Simulation summary

## vacancy-compensated Tb-doped Pca2₁ Hf0.5Zr0.5O2, Tb on 6.25% of cation sites and vacancies on 1.56% of O sites, stress-free, one Hf15Zr15Tb2O63 SQS, homogeneous ferroelectric reversal along the tetragonal-mediated path
GGA-PBEsol results
remark: not checked against measurements
ΔEsw (switching barrier): 45.7 meV per formula unit
reaction energy of polarization switching, E_final − E_initial, without dopant rearrangement: 17.8 meV per formula unit
half the switched polarization along c: 49.3 μC cm⁻²

## vacancy-compensated Y-doped Pca2₁ HfO2, Y on 6.25% of cation sites and vacancies on 1.56% of O sites, (111) epitaxial film, biaxial strain of -2%, alloy modelled by one Hf30Y2O63 SQS, spatially uniform switching via a tetragonal structure
r²SCAN results
remark: not checked against measurements
ΔEsw (switching barrier): 54.1 meV per formula unit
reaction energy of polarization switching, E_final − E_initial, without dopant rearrangement: 20.4 meV per formula unit
half the switched polarization along c: 50.6 μC cm⁻²

## vacancy-compensated Sc-doped Pca2₁ Hf0.5Zr0.5O2, Sc on 12.5% of cation sites and vacancies on 3.12% of O sites, Hf14Zr14Sc4O62 SQS (one configuration), (001) film strained biaxially by +2%, collective polarization reversal with role reversal of polar and spacer layers
r²SCAN results
remark: not checked against measurements
ΔEsw (switching barrier): 21.7 meV per formula unit
reaction energy of polarization switching, E_final − E_initial, without dopant rearrangement: 16.7 meV per formula unit
half the switched polarization along c: 33.9 μC cm⁻²

## wurtzite ZnO with Ca on 8.33% of the cation sites, (0001) film at 0% biaxial strain, one quasi-random Zn44Ca4O48 cell, lowest unconstrained path found for polarization reversal in 48 formula units
r2SCAN+rVV10 results
remark: not checked against measurements
ΔEsw (switching barrier): 59.1 meV per formula unit

## polar orthorhombic HfO2 (space group Pca2_1) with 6.25% of the cations replaced by Ba and 12.5% by Ta, no applied stress, one quasirandom Hf26Ta4Ba2O64 supercell, lowest-energy route found for polarity inversion of 32 f.u., path unconstrained
r2SCAN+rVV10 results
remark: not checked against measurements
ΔEsw (switching barrier): 24.5 meV per formula unit

## O-doped wurtzite AlN with O on 6.25% of anion sites and charge-compensating vacancies on 2.08% of cation sites, (0001) film at -1% biaxial strain, Al47N45O3 cell, lowest unconstrained path found for polarization reversal in 48 formula units
GGA-PBEsol results
remark: not checked against measurements
ΔEsw (switching barrier): 85.9 meV per formula unit

## vacancy-compensated La-doped Pca2₁ Hf0.25Zr0.75O2, La on 6.25% of cation sites and vacancies on 1.56% of O sites, no applied stress, one quasirandom Zr23Hf7La2O63 supercell, lowest-energy route found for polarity inversion of 32 f.u., path unconstrained
r2SCAN+rVV10 results
remark: not checked against measurements
ΔEsw (switching barrier): 34.2 meV per formula unit

## polar Pca2₁ Hf0.5Zr0.5O2 with cation-site Y and anion-site H fractions of 3.12% and 1.56% respectively, all stresses relaxed to zero, one SQS model Zr16Hf15YO63H, homogeneous (not domain-wall) switching with polar and spacer layers swapped
r2SCAN+rVV10 results
remark: not checked against measurements; another path to the same state is lower
ΔEsw (switching barrier): 100.2 meV per formula unit

## wurtzite Al0.75Sc0.25N with charge-compensating vacancies on 2.08% of cation sites and 2.08% of N sites, zero stress, single Al35Sc12N47 SQS, homogeneous polarization switching via the nonpolar h-BN-like phase
DFT-LDA results
remark: not checked against measurements
ΔEsw (switching barrier): 56.0 meV per formula unit
reaction energy of polarization switching, E_final − E_initial, without dopant rearrangement: 2.4 meV per formula unit

## Pca2₁ Hf0.5Zr0.5O2, (011) epitaxial film, biaxial strain of -2%, alloy modelled by one Hf16Zr16O64 SQS, spatially uniform switching by oxygen transit through the metal planes, via Pbcm
r²SCAN results
remark: not checked against measurements
ΔEsw (switching barrier): 151.9 meV per formula unit
half the switched polarization along c: 66.5 μC cm⁻²

## wurtzite ZnO alloyed with Li and Sc at 16.7% and 16.7% of the cation sites, respectively, no applied stress, one quasirandom Zn32Li8Sc8O48 supercell, lowest-energy route found for polarity inversion of 48 f.u., path unconstrained
r²SCAN results
remark: not checked against measurements
ΔEsw (switching barrier): 24.9 meV per formula unit

## Sn-doped polar orthorhombic HfO2 (Pca2₁) with Sn on 6.25% of cation sites, (111) epitaxial film, biaxial strain of 0%, alloy modelled by one Hf30Sn2O64 SQS, spatially uniform switching by oxygen transit through the metal planes, via Pbcm
HSE06 on r2SCAN+rVV10 geometries results
remark: not checked against measurements
ΔEsw (switching barrier): 197.6 meV per formula unit

## vacancy-compensated Lu-doped Pca2₁ Hf0.5Zr0.5O2, Lu on 6.25% of cation sites and vacancies on 1.56% of O sites, Hf15Zr15Lu2O63 SQS (one configuration), (001) film strained biaxially by +2%, collective polarization reversal with role reversal of polar and spacer layers
DFT-LDA results
remark: not checked against measurements
ΔEsw (switching barrier): 22.6 meV per formula unit
reaction energy of polarization switching, E_final − E_initial, without dopant rearrangement: 9.3 meV per formula unit
half the switched polarization along c: 46.4 μC cm⁻²

## wurtzite AlN alloyed with Li and Si at 2.08% and 4.17% of the cation sites, respectively, zero stress, single Al45Si2LiN48 SQS, homogeneous polarization switching via the nonpolar h-BN-like phase
HSE06 on r2SCAN+rVV10 geometries results
remark: not checked against measurements
ΔEsw (switching barrier): 220.1 meV per formula unit

## wurtzite GaN alloyed with Mg and Zr at 8.33% and 8.33% of the cation sites, respectively, (0001) film, εxx = εyy = 0%, single SQS cell (Ga40Mg4Zr4N48), lowest unconstrained switching pathway found, 48 f.u. switched
DFT-LDA results
remark: not checked against measurements
ΔEsw (switching barrier): 103.7 meV per formula unit

## hexagonal wurtzite Zn0.67Mg0.33O with 4.17% oxygen deficiency in the form of uncompensated vacancies, zero stress, single Zn32Mg16O46 SQS, homogeneous polarization switching via the nonpolar h-BN-like phase
DFT-LDA results
remark: not checked against measurements
ΔEsw (switching barrier): 61.5 meV per formula unit
reaction energy of polarization switching, E_final − E_initial, without dopant rearrangement: -0.3 meV per formula unit
half the switched polarization along c: 85.2 μC cm⁻²